Computed values

Formula  Space group  Case  Method  Remark  Result
O at the coincidence interface of Ru(0001) with N-terminated WC-type TaN(0001)  -  one solute atom per 1.01 nm², matched at 16:13 surface cells, rotated by 13.9°, TaN strained by 2.2% and 2.2%  PBEsol  the same calculation in r2SCAN missed its lab check; an idealized interface, with no sites tried inside the TaN; the fracture surfaces are metastable  Rice-Wang embrittlement energy per solute atom, signed negative for embrittlers and positive for cohesion enhancers, solute ending up on the TaN fracture surface -2.73 eV
gas-phase dissociative electron attachment e⁻ + SiMe3(NCO) → SiMe2(NCO)⁻ + CH3  -  -  CCSD(T)//ωB97X-D3(BJ)  not checked against measurements  Eth (thermochemical, 0 K) 2.39 eV
dangling orbital on arsenic back-bonded to two Ga atoms close to where Al₂O₃ meets the As-terminated (001) face of GaAs  -  0.7 Å into the GaAs from interface 1, the upper As-terminated (001) face of GaAs against Al2O3, total charge 0, reaction: among the atoms of As• + H2O, a step that breaks O-H and forms As-H and Al-O  r2SCAN+rVV10  one path at one site in one model; the reactants have a lower arrangement; not checked against measurements  energy of the initial state with respect to the neutral dangling bond plus free H₂O -1.01 eV
MeNH2 adsorbed on bare Ru(0001)  -  associative (non-dissociative) adsorption at 0.99 nm⁻²  rev-vdW-DF2  -  min. d(N–Ru), adsorbate N to surface Ru 2.21 Å
PdGe  Pnma  slip by [100] on (010), between atomic planes 1.78 Å apart, axes b < a < c  RPBE on r2SCAN geometries  not checked against measurements  γus (normal relaxation only) 1008 mJ/m²
bare Au(111)  -  reaction MoO2Cl2 → MoO2Cl* + Cl* (dissociative adsorption), 1.16 nm² cell  r2SCAN+rVV10  not checked against measurements  E_ads of the unreacted molecule (negative = bound) -0.65 eV; reaction energy relative to the separated reactants -0.50 eV
H2O adsorbed on bare Si(100), with buckled dimers (p(2×2))  -  coverage 0.85 per nm², intact  r2SCAN+rVV10 in VASP  this method missed its lab check  adsorption energy, defined as E(adsorbate/surface) − E(surface) − E(free adsorbate) -0.95 eV
unsupported 6-cation-layer (001) slab cleaved from ferroelectric o-Hf₀.₅Zr₀.₅O₂ (Pca21)  -  1 O removed per 26 Å² on each side and 2 Cl added for each one removed, polar axis along [001], Hf and Zr on alternating planes, faces identified by the as-cut polarization  r2SCAN+rVV10  not checked against measurements; the film left that phase as it relaxed, and what it became depends on the search  layer-resolved ECoN, cation layer 1 from the positive (P+) polar surface 5.4; layer-resolved ECoN, cation layer 2 from the positive (P+) polar surface 6.6; layer-resolved ECoN, cation layer 3 from the positive (P+) polar surface 6.8; layer-resolved ECoN, cation layer 4 from the positive (P+) polar surface 6.8; layer-resolved ECoN, cation layer 5 from the positive (P+) polar surface 6.7; layer-resolved ECoN, cation layer 6 from the positive (P+) polar surface 6.2
methylated silica glass (SiCOH) with equal numbers of methyl groups and Si atoms (simulation cell Si₂₂C₂₂O₃₃H₆₆)  -  one Ne atom  rev-vdW-DF2 on r2SCAN+rVV10 geometries  not checked against measurements; the glass is a bond-switching model  insertion energy at the most favorable site (from the gas phase, negative when bound, median across 5 cells) -0.09 eV
Ga₂O₃ in the amorphous state  -  O atom (bonded to 4 Ga at 1.94 to 2.13 Å), defect-free, melt-quenched sample 4  r2SCAN with semicore states  such values missed their lab check; a learned potential made the glass  ¹⁷O quadrupole coupling constant (C_Q) -3.08 MHz
unsupported 6-cation-layer (001) slab cleaved from ferroelectric o-ZrO₂ (Pca21)  -  bulk P ∥ c, 2 H₂O/face taken up in a 27 Å² cell, P+ and P− faces as cut  r2SCAN+rVV10  not checked against measurements; the film left that phase as it relaxed, and what it became depends on the search  mean d(M–O_3c) at the P⁺ surface 2.10 Å; average Bader charge of 3-fold coordinated O on the positive polar surface -1.31 e; mean metal–OH distance for OH bonded to 2 metal atoms at the positive polar face 2.21 Å; mean net charge from Bader analysis of OH with 2 cation neighbours on the polarisation's positive face -0.70 e
amorphous SiO₂ containing one OH for every six silicon atoms (simulated as Si₃₆O₇₅H₆)  -  one CO molecule, at the transition state in the bottleneck of one simulation cell, centered 2.35 Å from the nearest atom of the unperturbed glass, shortest contact C···O 2.55 Å  r2SCAN+rVV10  the glass is a bond-switching model; one of the path's saddles is unconfirmed, so the barrier may be too low  QTAIM charge of the molecule -0.02 e; bond length of the molecule 1.137 Å; maximum atomic displacement of the glass 0.25 Å; glass deformation energy E_def 0.12 eV
adsorbate-free CoSi₂(111) cut to expose an intact Si-Co-Si sandwich layer  -  surface Co atom (bonded to 7 Si, and to Al of the adsorbate; 0.6 Å below the adsorbate-free surface's top heavy atom) beside intact adsorbed AlMe2Cl, adsorption density 0.91 nm⁻²  r2SCAN ΔSCF on r2SCAN+rVV10 geometries  its lab check passed, but had no case like this; its calibration, in a metal, may not carry over; at best metastable, as a reacted form is lower  Fermi-referenced Co 2p3/2 XPS binding energy calibrated to a single measured peak 778.55 eV
amorphous As2Se3  -  reaction As-As + H2O → As-OH + H-As of one molecule with one As-As bond, at one 2.52 Å bond picked for a low transition state, with the attacked As bonded to 2 Se and 1 As, and the leaving As to 2 Se and 1 As at angles of 86° and 96° to the bond  r2SCAN+rVV10  barely checked against measurements; a learned potential made the glass; other bonds change too; probably about 0.2 eV too low, to judge by coupled cluster on molecules; the highest of 2 saddles; includes a lasting rearrangement of the glass  reaction barrier measured from the free molecule and the empty glass 1.20 eV
the gas-phase ion-pair formation e⁻ + NbH4 → NbH3⁺ + H⁻ + e⁻  -  -  r2SCAN-D4//ωB97X-D3(BJ)  not checked against measurements  Eth (thermochemical, 0 K) 10.14 eV
initially bare MgO(100), after replacing 2.8 O per nm² by 2 F each  -  reaction O(surface) + F2(g) → 2 F(surface) + 1/2 O2(g), 1.41 nm² cell  r2SCAN+rVV10  not checked against measurements; a rebuilt layer, which a real surface needn't reach  mean energy change of the reaction on going from zero to this coverage -5.34 eV